Computed values

hybrid DFT (HSE06) predicts that BaNa<sub>2</sub>SiS<sub>3</sub>Se (P1) has a calculated energy gap of 3.76 eV.
PET-OMat-S (machine-learned potential) gives As<sub>4</sub>GeS<sub>8</sub> (F-43m) (at 1.5 GPa) a mean atomic volume of 22.5 Å³/atom.